Calculated properties

[r²SCAN] L21 Co2TiGa: unscreened Drude plasma energy = 3.79 eV, lowest volume plasmon energy Ep = 16.34 eV, solar-weighted absorptance of an optically thick sample = 49 %, daylight transmission at 10 nm thickness = 19 %, average interband dielectric loss factor ε″ over the 800–2500 nm band = 13
[HSE] CuTi2Se4 [Fd-3m, No. 227]: calculated energy gap = 0.00 eV
[r²SCAN] TiRuPtGa [I-4m2, No. 119]: L* value = 77, CIE 1976 a* coordinate = 1, color parameter b* = -4, chroma C* = 4
[r²SCAN] NbFe4Al [F-43m, No. 216]: real permittivity ε′ at 633 nm = 1.5, imaginary part of the relative permittivity at 633 nm = 22
[r²SCAN] MgRhAuZn [Pmmm, No. 47] (remark: metallic, and in good metals electrons carry most of the heat): ratio of bulk to shear moduli (K/G) = 2.28, P-wave velocity VP = 4.52 km s⁻¹, vt = 2.38 km s⁻¹, Debye velocity = 2.66 km s⁻¹, Debye temperature TD = 321 K, κ_min = 0.85 W/(m·K)
[HSE] LaSnTe3 [C2/m, No. 12]: calculated energy gap = 0.37 eV
[r²SCAN] Zr2Ti3Ni2 [C2/m, No. 12]: unscreened Drude plasma energy = 2.39 eV, smallest principal value of unscreened ħω_p = 2.11 eV, lowest volume plasmon energy Ep = 15.64 eV, solar-weighted absorptance of an optically thick sample = 42 %, daylight transmission at 10 nm thickness = 22 %, spectral width of the indefinite-permittivity range = 0.00 eV
[r2SCAN shifted to the HSE06 gap] LiTlSrO3 [P21/m, No. 11]: long-wavelength refractive index = 2.06, high-frequency dielectric constant = 4.23, index of refraction n for 589 nm light = 2.15, birefringence Δn at long wavelengths = 0.103, 589 nm birefringence = 0.123, lowest photon energy with direct absorption coefficient α_dir ≥ 1 μm⁻¹ = 2.82 eV
[r2SCAN+U] distorted trirutile CrTa2O6: me* (⊥ ab) = 1.1 m_0, electron effective mass along the b axis = 1.8 m_0, a-axis electron effective mass = 2.1 m_0
[r2SCAN+rVV10] RbAgZnTe2 [Cmme, No. 67]: mean atomic volume = 32.5 Å³/atom
[r2SCAN+rVV10 shifted to the HSE06 gap] Sr5As2P6 [C2/m, No. 12]: long-wavelength refractive index = 2.87, high-frequency dielectric constant = 8.26, index of refraction n for 589 nm light = 3.63, birefringence Δn at long wavelengths = 0.124, 589 nm birefringence = 0.155, lowest photon energy with direct absorption coefficient α_dir ≥ 1 μm⁻¹ = 2.10 eV
[r²SCAN] Nb2AuN [Cmcm, No. 63]: imaginary dielectric function ε2 (interband only) at 3 eV = 18, imaginary dielectric function ε2 (interband only) at 5 eV = 8.2
[r²SCAN] Y8IrAg2 [C2/m, No. 12]: zz component of the Ag electric-field-gradient tensor in its principal axis system = -9.56 ×10²¹ V/m², EFG asymmetry parameter η at the Ag site = 0.53
[HSE] Ba2LaUO6 [R-3]: calculated minimum direct band gap = 3.95 eV
[r²SCAN] Ac2CdRuO6 [P21/c]: zz component of the Cd electric-field-gradient tensor in its principal axis system = 2.79 ×10²¹ V/m², EFG asymmetry parameter η at the Cd site = 0.63, zz component of the Ac electric-field-gradient tensor in its principal axis system = -23.2 ×10²¹ V/m², EFG asymmetry parameter η at the Ac site = 0.31, zz component of the Ru electric-field-gradient tensor in its principal axis system = 17.0 ×10²¹ V/m², EFG asymmetry parameter η at the Ru site = 0.67
[r²SCAN] MgRhSn [P-62m, No. 189]: G = 39.8 GPa, Young's modulus (Y) = 106 GPa, Poisson's ratio = 0.33, crystallographic density Dx = 7.55 g/cm3, inverse volume compressibility = 98.6 GPa, elastic anisotropy index Aᵁ = 0.77
[r2SCAN+rVV10] PtSe2Br2 [C2/m, No. 12]: in-plane electron effective mass = 1.2 m_0, n-type DOS effective mass = 5.9 m_0, effective DOS Nc (T = 300 K) = 3.6e+20 cm⁻³, energy distance from the lowest conduction band to the next = 0.16 eV, hole mass = 0.73 m_0, intralayer hole effective mass = 0.50 m_0
[r2SCAN+rVV10] LaY4As5 [C2/m]: ωp = 1.51 eV, root-mean-square Fermi velocity = 5.47 ×10⁵ m/s, ρλ = 121 ×10⁻¹⁶ Ω m²
[r2SCAN shifted to the HSE06 gap] SrSbF5 [Pbcm, No. 57]: long-wavelength refractive index = 1.61, high-frequency dielectric constant = 2.58, index of refraction n for 589 nm light = 1.62, birefringence Δn at long wavelengths = 0.045, 589 nm birefringence = 0.048, Vd = 46
[r²SCAN] Na2Dy2B2TeO10 [P21/c, No. 14]: C44 = 49.0 GPa, C55 = 42.8 GPa, C66 = 48.3 GPa, C15 = -3.5 GPa, C25 = 8.7 GPa, C35 = -36.1 GPa
[r²SCAN] HfNiGa2 [Cmcm, No. 63]: number of electrons in occupied 5d states per Hf atom = 3.1, centroid of the occupied Hf 5d PDOS (EF = 0) = -2.95 eV, number of electrons in occupied 3d states per Ni atom = 8.8, centroid of the occupied Ni 3d PDOS (EF = 0) = -2.63 eV, number of electrons in occupied 4s states per Ga atom = 1.0, centroid of the occupied Ga 4s PDOS (EF = 0) = -7.69 eV
[r²SCAN] NbFeRh2 [P4/mmm, No. 123]: ωp = 5.02 eV, root-mean-square Fermi velocity = 5.27 ×10⁵ m/s, ρλ = 11.7 ×10⁻¹⁶ Ω m², smallest principal plasma frequency = 4.89 eV, largest principal plasma frequency = 5.27 eV, best-axis ρλ = 10.6 ×10⁻¹⁶ Ω m²
[r²SCAN] Hf2PdCu3 [P4mm]: spontaneous magnetization = 0.025 T, DOS spin polarization at EF = 16 %
[r²SCAN] Sc8CSe4S3 [R-3m, No. 166]: zz component of the C electric-field-gradient tensor in its principal axis system = -0.01 ×10²¹ V/m², zz component of the S electric-field-gradient tensor in its principal axis system = -1.21 ×10²¹ V/m², EFG asymmetry parameter η at the S site = 0.72, modulus of the sulfur nuclear quadrupole coupling e²Qq/h = 2.03 MHz, maximum sulfur nuclear quadrupole resonance (NQR) frequency = 1.10 MHz
[r²SCAN] Ta2Nb6W [P-1, No. 2]: spectral width of the indefinite-permittivity range = 0.00 eV, average interband dielectric loss factor ε″ over the 800–2500 nm band = 18
[r²SCAN] Ca2AuGe [P4/mmm]: unscreened Drude plasma energy = 4.51 eV, smallest principal value of unscreened ħω_p = 3.49 eV, lowest volume plasmon energy Ep = 11.75 eV, −ε1/ε2 at 633 nm = 1.2, solar-weighted absorptance of an optically thick sample = 33 %, daylight transmission at 10 nm thickness = 44 %
[r2SCAN+rVV10] Rb3KTl4Cl8 [R-3m]: number of electrons in occupied 6p states per Tl atom = 0.7, number of electrons in occupied 3p states per Cl atom = 5.6, centroid of the occupied Cl 3p PDOS (E_VBM = 0) = -1.43 eV
[r²SCAN] NbRhIr4 [Cmmm, No. 65]: mean atomic volume = 14.6 Å³/atom
[r2SCAN+rVV10] C27H26O5S [P1, No. 1]: me* = 3.10 m_0
[r2SCAN+U shifted to the HSE06 gap] Ca2MnTiO6 [I4/m, No. 87]: long-wavelength refractive index = 2.34, high-frequency dielectric constant = 5.47, index of refraction n for 589 nm light = 2.47, birefringence Δn at long wavelengths = 0.020, 589 nm birefringence = 0.043, Vd = 13
[r²SCAN] La5Si2Sb [I4/mcm, No. 140]: total DOS at the Fermi energy calculated with SOC = 0.67 per eV per atom
[r²SCAN] CaP4 [P21/c, No. 14]: n-type DOS effective mass = 1.8 m_0, effective DOS Nc (T = 300 K) = 6.1e+19 cm⁻³, energy distance from the lowest conduction band to the next = 0.84 eV, hole mass = 0.65 m_0, m*_DOS,h = 0.69 m_0, 300 K effective density of valence-band states NV = 1.4e+19 cm⁻³